Computed values

Crystal, Symmetry, System, Theory, Remark, Result
ordered KCaAs0.5P0.5, P-4m2, -, DFT (PBEsol), -, elastic constant C33 60.86 GPa; elastic constant C44 8.71 GPa; Poisson's ratio (Hill average) 0.318; longitudinal speed of sound in a polycrystal 4.520 km/s; transverse speed of sound in a polycrystal 2.336 km/s; elastic Debye temperature 247.9 K
Mo6GaGe, Pm-3, -, DFT (PBEsol), -, density of states within about 0.4 eV of the Fermi level 0.460 states/eV per atom; shear modulus (Hill average) 129.3 GPa; Young's modulus (Hill average) 331.6 GPa; highest zone-centre vibration of the computed cell 278.7 cm⁻¹; energy of mixing from Mo3Ge and Mo3Ga in the Pm-3n structure -7.524 meV/atom; Poisson's ratio (Hill average) 0.282
Zn5SSe4, I4/mmm, -, BEEF-vdW, -, density of states within about 0.2 eV of the Fermi level 0.341 states/eV per atom
MoNi, Pmma, -, DFT (PBEsol), doubtful, mean Fermi velocity 3.260 10⁵ m/s
TaAgGa2, P4/mmm, -, DFT (r2SCAN), doubtful, mean Fermi velocity 7.048 10⁵ m/s
CaMgO2, Pmmn, +0.8% biaxial strain in the (001) plane, DD-RSH-CAM, -, computed smallest direct gap 7.471 eV
HgZn2Te3, Imm2, -, DFT-LDA, without LO-TO splitting, top optical phonon 194 cm-1
KInO2, Pna21, -, MACE-MPA-0+D3(BJ) (machine-learned potential), -, energy of formation -1.7 eV/atom
Pd2Au, I4/mmm, -, hybrid DFT (HSE06), -, lowest optical phonon at the zone centre (negative if imaginary) 91.46 cm⁻¹
Mg5SSeTe3, R3m, +0.8% uniaxial strain along [0001], DFT (r2SCAN), -, lowest optical phonon at the zone centre (negative if imaginary) 29.52 cm⁻¹; mean electronic relative permittivity 4.667; long-wavelength refractive index (mean over directions) 2.160; birefringence (extraordinary less ordinary index) -0.007
Sc2S, P63mc, -, r2SCAN+SOC, -, volume 21 Å³/atom
La2ScSbTe6, Cm, -, r2SCAN+D3(BJ), -, density 5.605 g/cm³; mean distance to the nearest neighbour 2.962 Å; lattice constant a 21.07 Å; lattice constant b 4.405 Å; lattice constant c 7.772 Å; β of the conventional cell 96.32 °